Relaxed structures from a DFT study of W substituting for Si at the (114)[1-10] symmetric tilt grain boundary in C11b MoSi2

They can include metastable forms and reference structures, such as a clean host or a free molecule. Learned potentials proposed many of the starting structures, and made any amorphous part.

A periodic cell (Mo48Si95W), relaxed in r2SCAN with the first 24 atoms held:
144
Lattice="6.792 -5.9819 0 6.792 5.9819 0 0 0 24.0344" pbc="T T T"
Si 7.597 -3.349 0.242
Si 5.333 2.633 0.242
Si 9.861 2.633 0.242
Mo 2.32 -0.952 0.492
Mo 6.848 -0.952 0.492
Mo 11.376 -0.952 0.492
Si 2.655 1.518 0.981
Si 7.183 1.518 0.981
Si 11.711 1.518 0.981
Si 4.716 -1.73 1.651
Si 9.244 -1.73 1.651
Si 6.98 4.252 1.651
Si 2.054 0.121 22.04
Si 6.582 0.121 22.04
Si 11.11 0.121 22.04
Si 6.552 -2.538 22.349
Si 4.288 3.444 22.349
Si 8.816 3.444 22.349
Mo 6.556 -5.119 22.925
Mo 4.292 0.863 22.925
Mo 8.82 0.863 22.925
Si 4.53 -1.563 23.307
Si 9.058 -1.563 23.307
Si 6.794 4.419 23.307
Mo 7.036 -5.203 2.06
Mo 4.772 0.779 2.059
Mo 9.3 0.779 2.06
Si 6.963 -2.636 2.557
Si 4.699 3.346 2.556
Si 9.227 3.346 2.556
Si 2.478 -0.05 3.007
Si 11.535 -0.05 3.006
Si 7.006 -0.05 3.007
Mo 4.729 -3.477 3.509
Mo 9.257 -3.476 3.51
Mo 6.992 2.505 3.509
Si 4.733 -0.903 4.048
Si 9.26 -0.903 4.048
Si 6.997 5.08 4.05
Si 6.991 -4.332 4.488
Si 4.727 1.649 4.487
Si 9.255 1.648 4.487
Mo 2.472 -1.772 4.987
Mo 6.999 -1.772 4.99
Mo 11.527 -1.772 4.987
Si 2.467 0.785 5.503
Si 6.993 0.786 5.503
Si 11.521 0.784 5.501
Si 4.73 -2.625 5.971
Si 9.259 -2.626 5.97
Si 6.995 3.357 5.972
Mo 0.207 -0.054 6.466
Mo 4.729 -0.057 6.463
Mo 9.255 -0.06 6.465
Si 6.993 -3.474 6.999
Si 4.729 2.516 6.997
Si 9.258 2.511 6.999
Si 2.465 -0.902 7.466
Si 6.986 -0.905 7.472
Si 11.522 -0.897 7.464
Mo 2.459 1.649 7.968
Mo 6.988 1.643 7.958
Mo 11.521 1.641 7.952
Si 4.728 -1.75 8.469
Si 9.256 -1.76 8.456
Si 6.993 4.237 8.464
Si 6.994 -5.196 8.921
Si 4.734 0.791 8.898
Si 9.254 0.777 8.904
Mo 6.965 -2.643 9.432
Mo 9.238 3.346 9.405
Mo 4.723 3.366 9.389
Si 2.468 -0.111 9.993
Si 6.979 -0.124 10.014
Si 11.53 -0.122 10.031
Si 4.733 -3.465 10.314
Si 7.004 2.547 10.344
Si 9.293 -3.446 10.36
Mo 9.276 -0.894 10.879
Mo 4.714 -0.844 10.879
Mo 7.048 5.112 10.903
Si 6.733 -4.428 11.311
Si 9.008 1.531 11.277
Si 4.559 1.59 11.27
Si 3.677 -2.654 12.215
Si 6.023 3.389 12.324
W 8.097 -2.68 12.417
Mo 2.35 0.832 12.466
Mo 11.182 0.914 12.524
Mo 6.715 0.97 12.514
Si 10.837 -1.607 12.936
Si 6.199 -1.444 12.876
Si 1.865 -1.56 13.047
Si 6.536 -4.291 13.635
Si 4.398 1.721 13.663
Si 8.872 1.706 13.683
Mo 4.254 -0.798 14.091
Mo 8.883 -0.76 14.138
Mo 6.55 5.192 14.111
Si 4.354 -3.362 14.556
Si 8.976 -3.391 14.615
Si 6.634 2.624 14.589
Si 2.027 0.03 15.02
Si 6.593 0.043 15.017
Si 11.13 0.037 15.026
Mo 6.604 -2.506 15.482
Mo 8.861 3.477 15.546
Mo 4.353 3.458 15.558
Si 6.59 -5.079 16.057
Si 4.335 0.885 16.075
Si 8.864 0.905 16.081
Si 4.35 -1.666 16.511
Si 8.871 -1.647 16.518
Si 6.606 4.331 16.523
Mo 2.063 1.768 17
Mo 6.593 1.762 17.021
Mo 11.127 1.772 17.013
Si 2.07 -0.79 17.525
Si 6.592 -0.794 17.515
Si 11.127 -0.786 17.532
Si 6.6 -3.355 17.974
Si 4.333 2.618 18
Si 8.858 2.618 18
Mo 4.325 0.053 18.491
Mo 8.855 0.051 18.498
Mo 13.386 0.059 18.494
Si 4.327 -2.519 19.022
Si 8.854 -2.52 19.024
Si 6.59 3.465 19.026
Si 2.062 0.894 19.494
Si 6.59 0.896 19.493
Si 11.119 0.898 19.491
Mo 2.064 -1.644 19.986
Mo 6.592 -1.645 19.978
Mo 11.119 -1.645 19.986
Si 6.59 -4.234 20.488
Si 4.326 1.745 20.492
Si 8.854 1.745 20.493
Si 4.321 -0.786 20.929
Si 8.847 -0.785 20.931
Si 6.584 5.199 20.929
Mo 8.862 -3.351 21.428
Mo 4.334 -3.35 21.429
Mo 6.597 2.631 21.431

A periodic cell (Mo48Si95W), relaxed in r2SCAN with the first 24 atoms held:
144
Lattice="6.792 -5.9819 0 6.792 5.9819 0 0 0 24.0344" pbc="T T T"
Si 7.597 -3.349 0.242
Si 5.333 2.633 0.242
Si 9.861 2.633 0.242
Mo 2.32 -0.952 0.492
Mo 6.848 -0.952 0.492
Mo 11.376 -0.952 0.492
Si 2.655 1.518 0.981
Si 7.183 1.518 0.981
Si 11.711 1.518 0.981
Si 4.716 -1.73 1.651
Si 9.244 -1.73 1.651
Si 6.98 4.252 1.651
Si 2.054 0.121 22.04
Si 6.582 0.121 22.04
Si 11.11 0.121 22.04
Si 6.552 -2.538 22.349
Si 4.288 3.444 22.349
Si 8.816 3.444 22.349
Mo 6.556 -5.119 22.925
Mo 4.292 0.863 22.925
Mo 8.82 0.863 22.925
Si 4.53 -1.563 23.307
Si 9.058 -1.563 23.307
Si 6.794 4.419 23.307
Mo 7.032 -5.201 2.063
Mo 4.768 0.78 2.062
Mo 9.296 0.78 2.062
Si 6.96 -2.634 2.557
Si 4.696 3.348 2.555
Si 9.223 3.348 2.556
Si 2.473 -0.047 3.007
Si 7.002 -0.048 3.006
Si 11.53 -0.049 3.005
Mo 4.723 -3.473 3.512
Mo 9.25 -3.473 3.514
Mo 6.988 2.508 3.511
Si 4.726 -0.9 4.046
Si 9.254 -0.9 4.049
Si 6.989 5.083 4.049
Si 6.984 -4.327 4.489
Si 4.72 1.653 4.486
Si 9.248 1.653 4.486
Mo 2.465 -1.767 4.993
Mo 6.99 -1.765 4.997
Mo 11.519 -1.767 4.987
Si 2.455 0.795 5.506
Si 6.984 0.793 5.502
Si 11.515 0.785 5.499
Si 4.722 -2.62 5.967
Si 9.249 -2.618 5.974
Si 6.985 3.364 5.971
Mo 4.719 -0.053 6.463
Mo 9.248 -0.052 6.472
Mo 0.194 -0.049 6.467
Si 6.975 -3.462 7.007
Si 4.716 2.523 6.995
Si 9.247 2.506 6.99
Si 2.445 -0.892 7.459
Si 6.988 -0.889 7.474
Si 11.507 -0.894 7.469
Mo 2.429 1.659 7.966
Mo 6.991 1.653 7.954
Mo 11.509 1.652 7.959
Si 4.698 -1.733 8.444
Si 9.241 -1.754 8.479
Si 6.969 4.243 8.465
Si 6.972 -5.192 8.915
Si 4.715 0.817 8.887
Si 9.253 0.776 8.902
Mo 9.236 3.34 9.439
Mo 4.701 3.363 9.38
Mo 6.964 -2.592 9.471
Si 2.397 -0.076 9.998
Si 6.953 -0.103 10.035
Si 11.528 -0.12 10.046
Si 4.759 -3.498 10.296
Si 6.968 2.548 10.335
Si 9.261 -3.425 10.399
Mo 4.657 -0.817 10.816
Mo 9.309 -0.894 10.925
Mo 6.999 5.117 10.881
Si 6.936 -4.416 11.311
Si 8.941 1.454 11.279
Si 4.54 1.601 11.28
Si 3.335 -2.599 11.944
Si 8.232 -2.537 12.409
Si 6.124 3.329 12.358
W 5.78 -2.457 12.534
Mo 2.299 0.936 12.506
Mo 6.731 0.916 12.49
Mo 11.191 0.98 12.52
Si 10.984 -1.53 12.949
Si 1.858 -1.468 13.148
Si 6.795 -4.373 13.724
Si 4.412 1.681 13.672
Si 8.883 1.713 13.671
Mo 4.299 -0.793 14.068
Mo 8.91 -0.76 14.094
Mo 6.524 5.175 14.113
Si 8.963 -3.35 14.579
Si 4.34 -3.333 14.555
Si 6.639 2.572 14.608
Si 6.6 -0.035 14.938
Si 11.101 0.046 15.037
Si 2.078 0.051 15.071
Mo 6.634 -2.538 15.534
Mo 4.358 3.461 15.544
Mo 8.858 3.48 15.54
Si 6.584 -5.093 16.088
Si 4.37 0.881 16.064
Si 8.856 0.888 16.073
Si 4.346 -1.659 16.51
Si 8.871 -1.659 16.501
Si 6.597 4.321 16.531
Mo 2.078 1.756 17.02
Mo 6.606 1.754 17.016
Mo 11.123 1.772 17.004
Si 2.073 -0.797 17.539
Si 6.61 -0.796 17.502
Si 11.125 -0.794 17.525
Si 6.602 -3.36 17.983
Si 4.336 2.614 17.993
Si 8.863 2.61 18.002
Mo 4.337 0.048 18.491
Mo 8.863 0.051 18.495
Mo 13.385 0.051 18.499
Si 4.333 -2.52 19.02
Si 8.859 -2.52 19.02
Si 6.592 3.457 19.026
Si 2.067 0.895 19.492
Si 6.595 0.89 19.491
Si 11.12 0.895 19.491
Mo 2.067 -1.647 19.986
Mo 6.595 -1.647 19.982
Mo 11.123 -1.646 19.986
Si 6.592 -4.236 20.489
Si 4.33 1.743 20.49
Si 8.856 1.742 20.492
Si 4.323 -0.787 20.929
Si 8.848 -0.787 20.929
Si 6.584 5.196 20.931
Mo 4.335 -3.351 21.429
Mo 8.864 -3.352 21.43
Mo 6.599 2.63 21.431

A periodic cell (Mo48Si95W), relaxed in r2SCAN with the first 24 atoms held:
144
Lattice="6.792 -5.9819 0 6.792 5.9819 0 0 0 24.0344" pbc="T T T"
Si 7.597 -3.349 0.242
Si 5.333 2.633 0.242
Si 9.861 2.633 0.242
Mo 2.32 -0.952 0.492
Mo 6.848 -0.952 0.492
Mo 11.376 -0.952 0.492
Si 2.655 1.518 0.981
Si 7.183 1.518 0.981
Si 11.711 1.518 0.981
Si 4.716 -1.73 1.651
Si 9.244 -1.73 1.651
Si 6.98 4.252 1.651
Si 2.054 0.121 22.04
Si 6.582 0.121 22.04
Si 11.11 0.121 22.04
Si 6.552 -2.538 22.349
Si 4.288 3.444 22.349
Si 8.816 3.444 22.349
Mo 6.556 -5.119 22.925
Mo 4.292 0.863 22.925
Mo 8.82 0.863 22.925
Si 4.53 -1.563 23.307
Si 9.058 -1.563 23.307
Si 6.794 4.419 23.307
Mo 7.046 -5.202 2.05
Mo 4.782 0.783 2.053
Mo 9.31 0.782 2.05
Si 6.969 -2.632 2.544
Si 9.233 3.349 2.55
Si 4.707 3.349 2.551
Si 11.545 -0.051 2.996
Si 2.488 -0.049 2.999
Si 7.017 -0.047 2.998
Mo 4.74 -3.475 3.492
Mo 9.268 -3.475 3.496
Mo 7.004 2.509 3.504
Si 4.744 -0.898 4.035
Si 9.277 -0.898 4.035
Si 7.01 5.084 4.046
Si 7.005 -4.333 4.464
Si 4.74 1.655 4.479
Si 9.271 1.654 4.475
Mo 2.485 -1.766 4.977
Mo 7.017 -1.766 4.965
Mo 11.546 -1.767 4.979
Si 2.482 0.79 5.489
Si 7.013 0.796 5.49
Si 11.538 0.786 5.477
Si 4.745 -2.617 5.944
Si 9.285 -2.616 5.955
Si 7.011 3.363 5.969
Mo 4.747 -0.047 6.447
Mo 9.286 -0.05 6.442
Mo 0.222 -0.053 6.462
Si 7.013 -3.509 6.912
Si 4.752 2.523 6.994
Si 9.276 2.521 6.979
Si 7.021 -0.87 7.415
Si 2.477 -0.89 7.459
Si 11.545 -0.894 7.466
Mo 2.494 1.644 7.93
Mo 11.537 1.644 7.9
Mo 7.014 1.66 7.953
Si 4.741 -1.75 8.411
Si 9.292 -1.747 8.44
Si 6.995 4.27 8.484
Si 4.765 0.775 8.899
Si 9.288 0.779 8.885
Si 7.02 -5.147 8.973
Mo 7.011 -2.605 9.256
Mo 4.734 3.345 9.408
Mo 9.265 3.357 9.392
Si 2.511 -0.119 10.028
Si 7.063 -0.101 9.981
Si 11.576 -0.102 10.051
Si 4.647 -3.528 10.249
Si 9.247 -3.476 10.323
Si 7.049 2.569 10.329
Mo 4.886 -0.954 10.87
Mo 9.33 -0.865 10.879
Mo 7.062 5.189 10.931
Si 4.537 1.5 11.265
Si 9.046 1.563 11.291
W 6.755 -3.77 11.45
Si 6.005 3.355 12.249
Si 3.785 -2.637 12.295
Si 8.622 -2.601 12.44
Mo 2.223 0.943 12.51
Mo 6.714 0.932 12.525
Mo 11.149 0.92 12.579
Si 6.488 -1.632 12.992
Si 1.876 -1.536 13.007
Si 10.951 -1.534 13.046
Si 4.365 1.706 13.663
Si 8.847 1.698 13.681
Si 6.527 -4.307 13.763
Mo 4.307 -0.801 14.079
Mo 8.805 -0.798 14.128
Mo 6.541 5.178 14.105
Si 4.329 -3.361 14.612
Si 6.614 2.619 14.582
Si 8.875 -3.395 14.666
Si 2.048 0.024 15.03
Si 6.569 0.029 15.042
Si 11.098 0.042 15.059
Mo 6.579 -2.524 15.583
Mo 4.319 3.46 15.554
Mo 8.846 3.466 15.551
Si 6.579 -5.095 16.106
Si 4.322 0.888 16.079
Si 8.837 0.898 16.091
Si 4.319 -1.661 16.523
Si 8.847 -1.662 16.542
Si 6.586 4.315 16.527
Mo 2.053 1.752 17.047
Mo 6.576 1.761 17.029
Mo 11.101 1.757 17.043
Si 2.054 -0.798 17.535
Si 6.579 -0.796 17.54
Si 11.108 -0.797 17.542
Si 6.578 -3.37 18.021
Si 4.32 2.611 18.012
Si 8.843 2.616 18.007
Mo 4.314 0.048 18.502
Mo 8.844 0.048 18.508
Mo 13.371 0.045 18.51
Si 4.314 -2.522 19.035
Si 8.844 -2.524 19.039
Si 6.579 3.459 19.033
Si 2.052 0.888 19.508
Si 6.58 0.893 19.499
Si 11.107 0.893 19.505
Mo 2.055 -1.649 19.992
Mo 6.582 -1.648 19.995
Mo 11.111 -1.649 19.994
Si 6.582 -4.24 20.501
Si 4.319 1.742 20.498
Si 8.846 1.742 20.498
Si 4.314 -0.787 20.936
Si 8.84 -0.787 20.937
Si 6.577 5.194 20.938
Mo 4.328 -3.353 21.438
Mo 8.857 -3.354 21.439
Mo 6.592 2.629 21.437

A periodic cell (Mo48Si95W), relaxed in r2SCAN with the first 24 atoms held:
144
Lattice="6.792 -5.9819 0 6.792 5.9819 0 0 0 24.0344" pbc="T T T"
Si 7.597 -3.349 0.242
Si 5.333 2.633 0.242
Si 9.861 2.633 0.242
Mo 2.32 -0.952 0.492
Mo 6.848 -0.952 0.492
Mo 11.376 -0.952 0.492
Si 2.655 1.518 0.981
Si 7.183 1.518 0.981
Si 11.711 1.518 0.981
Si 4.716 -1.73 1.651
Si 9.244 -1.73 1.651
Si 6.98 4.252 1.651
Si 2.054 0.121 22.04
Si 6.582 0.121 22.04
Si 11.11 0.121 22.04
Si 6.552 -2.538 22.349
Si 4.288 3.444 22.349
Si 8.816 3.444 22.349
Mo 6.556 -5.119 22.925
Mo 4.292 0.863 22.925
Mo 8.82 0.863 22.925
Si 4.53 -1.563 23.307
Si 9.058 -1.563 23.307
Si 6.794 4.419 23.307
Mo 7.055 -5.203 2.057
Mo 4.792 0.778 2.058
Mo 9.32 0.779 2.058
Si 6.978 -2.638 2.553
Si 4.715 3.344 2.554
Si 9.243 3.344 2.554
Si 2.501 -0.056 3.002
Si 7.029 -0.054 3.003
Si 11.557 -0.055 3.003
Mo 4.753 -3.482 3.506
Mo 9.282 -3.482 3.504
Mo 7.018 2.5 3.506
Si 4.764 -0.909 4.045
Si 9.292 -0.907 4.046
Si 7.028 5.073 4.044
Si 7.022 -4.339 4.481
Si 4.759 1.643 4.483
Si 9.287 1.642 4.485
Mo 2.508 -1.78 4.984
Mo 7.035 -1.779 4.983
Mo 4.773 4.203 4.982
Si 2.507 0.775 5.49
Si 7.035 0.778 5.5
Si 11.562 0.776 5.498
Si 4.771 -2.635 5.967
Si 9.303 -2.632 5.964
Si 7.038 3.348 5.967
Mo 0.25 -0.069 6.456
Mo 4.777 -0.069 6.46
Mo 9.305 -0.066 6.463
Si 7.044 -3.482 6.982
Si 4.782 2.504 6.989
Si 9.308 2.501 6.998
Si 2.516 -0.915 7.459
Si 7.045 -0.912 7.458
Si 11.573 -0.908 7.464
Mo 2.52 1.626 7.931
Mo 7.046 1.631 7.956
Mo 11.573 1.629 7.952
Si 4.784 -1.764 8.461
Si 9.312 -1.763 8.463
Si 7.048 4.22 8.463
Si 7.065 -5.218 8.881
Si 4.793 0.767 8.894
Si 9.319 0.767 8.909
Mo 7.048 -2.654 9.382
Mo 4.786 3.344 9.388
Mo 9.302 3.333 9.413
Si 2.534 -0.13 9.995
Si 7.055 -0.139 10.004
Si 11.579 -0.134 10.027
Si 9.378 -3.493 10.308
Si 4.81 -3.449 10.323
Si 7.07 2.53 10.341
Mo 4.837 -0.89 10.899
Mo 9.335 -0.893 10.906
Mo 7.092 5.096 10.901
Si 6.83 -4.43 11.198
Si 9.083 1.531 11.295
Si 4.639 1.57 11.257
Si 8.29 -2.68 12.204
Si 3.714 -2.635 12.231
Si 6.059 3.356 12.303
Mo 2.46 0.907 12.378
Mo 6.777 0.92 12.509
Mo 11.294 0.938 12.544
Si 6.349 -1.594 13.023
Si 1.844 -1.507 13.005
Si 10.913 -1.544 12.998
W 6.925 -4.288 13.601
Si 4.401 1.746 13.651
Si 8.885 1.727 13.678
Mo 4.224 -0.768 14.064
Mo 8.78 -0.776 14.088
Mo 6.422 5.128 14.142
Si 4.416 -3.374 14.536
Si 8.994 -3.292 14.583
Si 6.612 2.603 14.589
Si 6.545 0.038 15.028
Si 1.967 0.086 14.965
Si 11.047 0.062 15.044
Mo 8.822 3.492 15.523
Mo 6.544 -2.491 15.56
Mo 4.307 3.468 15.554
Si 6.496 -5.079 16.09
Si 4.281 0.9 16.065
Si 8.815 0.906 16.072
Si 4.278 -1.65 16.51
Si 8.814 -1.636 16.524
Si 6.576 4.327 16.542
Mo 2.025 1.782 17.018
Mo 6.556 1.773 17.021
Mo 11.062 1.783 17.024
Si 2.029 -0.773 17.516
Si 6.553 -0.779 17.533
Si 11.085 -0.786 17.539
Si 6.562 -3.352 18.01
Si 4.294 2.622 18.006
Si 8.817 2.631 17.999
Mo 4.293 0.062 18.488
Mo 8.823 0.062 18.497
Mo 13.351 0.064 18.498
Si 4.296 -2.508 19.027
Si 8.826 -2.512 19.027
Si 6.562 3.469 19.029
Si 2.037 0.905 19.491
Si 6.564 0.9 19.495
Si 11.088 0.905 19.496
Mo 2.041 -1.636 19.984
Mo 6.569 -1.638 19.991
Mo 11.099 -1.639 19.987
Si 6.573 -4.232 20.496
Si 4.308 1.747 20.494
Si 8.837 1.75 20.494
Si 4.304 -0.781 20.931
Si 8.834 -0.782 20.933
Si 6.569 5.201 20.934
Mo 4.321 -3.348 21.434
Mo 8.85 -3.348 21.432
Mo 6.585 2.634 21.433

A periodic cell (Mo48Si95W), relaxed in r2SCAN with the first 24 atoms held:
144
Lattice="6.792 -5.9819 0 6.792 5.9819 0 0 0 24.0344" pbc="T T T"
Si 7.597 -3.349 0.242
Si 5.333 2.633 0.242
Si 9.861 2.633 0.242
Mo 2.32 -0.952 0.492
Mo 6.848 -0.952 0.492
Mo 11.376 -0.952 0.492
Si 2.655 1.518 0.981
Si 7.183 1.518 0.981
Si 11.711 1.518 0.981
Si 4.716 -1.73 1.651
Si 9.244 -1.73 1.651
Si 6.98 4.252 1.651
Si 2.054 0.121 22.04
Si 6.582 0.121 22.04
Si 11.11 0.121 22.04
Si 6.552 -2.538 22.349
Si 4.288 3.444 22.349
Si 8.816 3.444 22.349
Mo 6.556 -5.119 22.925
Mo 4.292 0.863 22.925
Mo 8.82 0.863 22.925
Si 4.53 -1.563 23.307
Si 9.058 -1.563 23.307
Si 6.794 4.419 23.307
Mo 7.043 -5.203 2.057
Mo 4.78 0.78 2.056
Mo 9.308 0.78 2.059
Si 6.967 -2.635 2.546
Si 4.705 3.347 2.549
Si 9.232 3.345 2.549
Si 2.487 -0.056 2.991
Si 11.543 -0.051 2.998
Si 7.015 -0.05 2.997
Mo 4.738 -3.478 3.506
Mo 9.266 -3.479 3.497
Mo 7.003 2.505 3.507
Si 4.742 -0.902 4.038
Si 9.274 -0.9 4.039
Si 7.01 5.079 4.041
Si 7.001 -4.333 4.471
Si 9.267 1.647 4.478
Si 4.741 1.651 4.475
Mo 2.485 -1.777 4.979
Mo 7.012 -1.769 4.974
Mo 11.545 -1.768 4.982
Si 2.481 0.768 5.463
Si 7.011 0.787 5.494
Si 11.537 0.784 5.494
Si 9.275 -2.627 5.939
Si 4.745 -2.626 5.955
Si 7.012 3.358 5.962
Mo 0.221 -0.059 6.463
Mo 4.748 -0.059 6.453
Mo 9.276 -0.065 6.463
Si 7.005 -3.477 6.954
Si 4.754 2.51 6.973
Si 9.277 2.508 6.991
Si 7.005 -0.895 7.439
Si 2.48 -0.911 7.451
Si 11.547 -0.902 7.457
Mo 2.492 1.627 7.868
Mo 7.013 1.644 7.959
Mo 11.54 1.639 7.952
Si 4.724 -1.753 8.44
Si 9.282 -1.742 8.439
Si 7.016 4.229 8.463
Si 7.028 -5.199 8.911
Si 4.75 0.782 8.911
Si 9.285 0.778 8.906
Mo 6.978 -2.631 9.357
Mo 4.72 3.342 9.391
Mo 9.26 3.346 9.394
Si 7.037 -0.091 9.994
Si 11.543 -0.115 10.018
Si 2.559 -0.217 10.08
W 9.162 -3.562 10.342
Si 4.76 -3.463 10.329
Si 7.03 2.547 10.343
Mo 4.861 -0.919 10.873
Mo 9.3 -0.897 10.872
Mo 7.041 5.115 10.914
Si 6.772 -4.399 11.334
Si 4.537 1.512 11.304
Si 9.067 1.561 11.295
Si 3.76 -2.621 12.278
Si 6.019 3.372 12.307
Si 8.313 -2.602 12.419
Mo 11.277 0.946 12.509
Mo 6.719 0.968 12.518
Mo 2.161 0.961 12.594
Si 1.879 -1.536 13.033
Si 6.405 -1.521 13.022
Si 10.953 -1.524 13.048
Si 6.612 -4.257 13.711
Si 4.34 1.713 13.716
Si 8.862 1.712 13.687
Mo 4.285 -0.79 14.092
Mo 8.824 -0.787 14.114
Mo 6.555 5.206 14.116
Si 4.357 -3.356 14.588
Si 8.885 -3.369 14.642
Si 6.62 2.63 14.598
Si 6.58 0.044 15.044
Si 2.045 0.039 15.067
Si 11.111 0.047 15.052
Mo 8.853 3.472 15.545
Mo 6.583 -2.503 15.563
Mo 4.327 3.473 15.56
Si 6.584 -5.081 16.099
Si 4.322 0.897 16.094
Si 8.85 0.903 16.087
Si 4.323 -1.654 16.523
Si 8.852 -1.647 16.536
Si 6.592 4.33 16.532
Mo 2.054 1.766 17.046
Mo 6.58 1.769 17.028
Mo 11.108 1.769 17.025
Si 2.057 -0.789 17.542
Si 6.584 -0.787 17.541
Si 11.113 -0.787 17.542
Si 6.582 -3.359 18.013
Si 4.321 2.621 18.014
Si 8.847 2.62 18.007
Mo 4.317 0.054 18.503
Mo 8.845 0.057 18.504
Mo 13.374 0.054 18.506
Si 4.318 -2.515 19.033
Si 8.845 -2.515 19.037
Si 6.582 3.466 19.034
Si 2.054 0.897 19.507
Si 6.582 0.899 19.501
Si 11.11 0.899 19.5
Mo 2.057 -1.644 19.991
Mo 6.584 -1.642 19.992
Mo 11.114 -1.643 19.991
Si 6.583 -4.236 20.499
Si 4.32 1.746 20.498
Si 8.848 1.746 20.497
Si 4.314 -0.785 20.936
Si 8.842 -0.784 20.936
Si 6.579 5.197 20.937
Mo 4.329 -3.351 21.435
Mo 8.857 -3.351 21.438
Mo 6.593 2.631 21.436

A periodic cell (Mo48Si95W), relaxed in r2SCAN with the first 24 atoms held:
144
Lattice="6.792 -5.9819 0 6.792 5.9819 0 0 0 24.0344" pbc="T T T"
Si 7.597 -3.349 0.242
Si 5.333 2.633 0.242
Si 9.861 2.633 0.242
Mo 2.32 -0.952 0.492
Mo 6.848 -0.952 0.492
Mo 11.376 -0.952 0.492
Si 2.655 1.518 0.981
Si 7.183 1.518 0.981
Si 11.711 1.518 0.981
Si 4.716 -1.73 1.651
Si 9.244 -1.73 1.651
Si 6.98 4.252 1.651
Si 2.054 0.121 22.04
Si 6.582 0.121 22.04
Si 11.11 0.121 22.04
Si 6.552 -2.538 22.349
Si 4.288 3.444 22.349
Si 8.816 3.444 22.349
Mo 6.556 -5.119 22.925
Mo 4.292 0.863 22.925
Mo 8.82 0.863 22.925
Si 4.53 -1.563 23.307
Si 9.058 -1.563 23.307
Si 6.794 4.419 23.307
Mo 7.051 -5.203 2.059
Mo 4.788 0.778 2.059
Mo 9.315 0.779 2.06
Si 6.975 -2.638 2.554
Si 4.711 3.344 2.553
Si 9.239 3.344 2.554
Si 2.496 -0.055 3.003
Si 7.023 -0.054 3.004
Si 11.552 -0.054 3.003
Mo 4.749 -3.481 3.507
Mo 9.277 -3.481 3.506
Mo 7.012 2.501 3.506
Si 4.756 -0.908 4.045
Si 9.284 -0.907 4.046
Si 7.02 5.075 4.046
Si 7.015 -4.337 4.484
Si 4.752 1.644 4.483
Si 9.279 1.644 4.484
Mo 2.499 -1.779 4.986
Mo 7.027 -1.778 4.989
Mo 11.554 -1.778 4.985
Si 2.497 0.777 5.494
Si 7.025 0.779 5.5
Si 11.552 0.779 5.499
Si 4.762 -2.632 5.968
Si 9.291 -2.632 5.965
Si 7.027 3.349 5.966
Mo 0.24 -0.065 6.461
Mo 4.767 -0.067 6.461
Mo 9.294 -0.065 6.461
Si 7.032 -3.48 6.994
Si 4.769 2.505 6.989
Si 9.295 2.503 6.996
Si 2.503 -0.911 7.459
Si 7.03 -0.91 7.467
Si 11.561 -0.906 7.458
Mo 2.502 1.632 7.944
Mo 7.029 1.631 7.955
Mo 11.562 1.636 7.955
Si 4.767 -1.761 8.463
Si 9.3 -1.754 8.453
Si 7.037 4.223 8.455
Si 7.04 -5.206 8.901
Si 4.779 0.768 8.888
Si 9.303 0.772 8.901
Mo 7.025 -2.644 9.427
Mo 4.769 3.347 9.391
Mo 9.284 3.337 9.406
Si 2.511 -0.134 9.992
Si 7.034 -0.123 10.02
Si 11.571 -0.133 10.006
Si 4.785 -3.458 10.329
Si 9.365 -3.473 10.298
Si 7.056 2.53 10.334
Mo 4.793 -0.875 10.886
Mo 9.339 -0.875 10.873
Mo 7.067 5.089 10.88
Si 4.582 1.552 11.242
Si 6.771 -4.488 11.284
Si 9.067 1.536 11.277
Si 8.085 -2.626 12.068
Si 3.714 -2.632 12.237
Si 6.017 3.374 12.265
Mo 2.308 0.942 12.436
Mo 11.264 0.938 12.517
Mo 6.741 0.96 12.518
Si 10.863 -1.568 12.951
Si 1.836 -1.511 13.008
Si 6.334 -1.51 13.015
Si 4.45 1.652 13.637
Si 8.865 1.793 13.646
Si 6.644 -4.289 13.688
Mo 4.235 -0.809 14.085
Mo 8.762 -0.743 14.056
Mo 6.447 5.15 14.11
W 9.044 -3.268 14.369
Si 4.349 -3.355 14.566
Si 6.617 2.629 14.582
Si 1.972 0.057 15
Si 6.538 0.051 15.04
Si 11.073 0.074 15.03
Mo 6.569 -2.5 15.524
Mo 8.836 3.495 15.533
Mo 4.355 3.48 15.586
Si 6.548 -5.083 16.071
Si 4.268 0.902 16.064
Si 8.828 0.919 16.064
Si 4.299 -1.651 16.516
Si 8.82 -1.656 16.514
Si 6.602 4.34 16.538
Mo 2.023 1.781 16.998
Mo 6.56 1.771 17.017
Mo 11.084 1.779 17.015
Si 2.044 -0.777 17.528
Si 6.561 -0.784 17.526
Si 11.098 -0.774 17.539
Si 6.567 -3.354 17.995
Si 4.31 2.623 18.018
Si 8.829 2.627 17.999
Mo 4.298 0.064 18.49
Mo 8.831 0.057 18.477
Mo 13.364 0.065 18.499
Si 4.304 -2.512 19.026
Si 8.834 -2.513 19.029
Si 6.57 3.472 19.031
Si 2.041 0.898 19.499
Si 6.57 0.902 19.494
Si 11.098 0.903 19.494
Mo 2.048 -1.64 19.983
Mo 6.576 -1.636 19.978
Mo 11.101 -1.638 19.987
Si 6.576 -4.232 20.494
Si 4.313 1.748 20.497
Si 8.841 1.748 20.493
Si 4.307 -0.782 20.932
Si 8.835 -0.78 20.931
Si 6.574 5.2 20.934
Mo 4.325 -3.348 21.428
Mo 8.852 -3.348 21.429
Mo 6.589 2.632 21.43
